First-principles data

A palladium substitutional on indium in indium aluminum arsenide InAl3As4 (P-43m, No. 215) (alloy with an ordered atomic arrangement) was studied in r2SCAN meta-GGA, where its Bader charge of the Pd atom (defect charge +2) equals -0.04 e, its Bader charge of the Pd atom (defect charge -2) equals -0.17 e and its Bader charge of the Pd atom (defect charge -3) equals -0.31 e.

A palladium substitutional on lead in rock salt PbS was studied in r²SCAN+rVV10, where its Bader charge of the Pd atom (defect charge 0) equals 0.44 e and its Bader charge of the Pd atom (defect charge -2) equals -0.02 e.

Pd on Ga's site in GaAl3P4 (P-43m) (an ordered alloy) was studied in r2SCAN meta-GGA, where its Bader charge of the Pd atom (defect charge +2) equals 0.03 e and its Bader charge of the Pd atom (defect charge -2) equals -0.11 e.

Within r2SCAN meta-GGA, a palladium substitutional on gallium in CuAu-ordered AlGaAs2 (P-4m2, No. 115) (alloy with an ordered atomic arrangement) (remark: this charge state isn't settled) is found to have a Bader charge of the Pd atom (defect charge +1) of -0.04 e, a Bader charge of the Pd atom (defect charge 0) of -0.08 e and a Bader charge of the Pd atom (defect charge -1) of -0.08 e.

Within r2SCAN meta-GGA, palladium at an interstitial site in gallium aluminum nitride GaAl7N8 (Cm, No. 8) (alloy with an ordered atomic arrangement) is found to have a Bader charge of the Pd atom (defect charge +4) of 0.68 e, a Bader charge of the Pd atom (defect charge +3) of 0.44 e, a Bader charge of the Pd atom (defect charge +2) of 0.22 e, a Bader charge of the Pd atom (defect charge +1) of -0.03 e, a Bader charge of the Pd atom (defect charge 0) of -0.52 e and a Bader charge of the Pd atom (defect charge -1) of -0.43 e.

Palladium at an interstitial site in gallium aluminum arsenide Ga7AlAs8 (F-43m, No. 216) (alloy with an ordered atomic arrangement) was studied in r2SCAN meta-GGA, where its Bader charge of the Pd atom (defect charge 0) equals -0.48 e.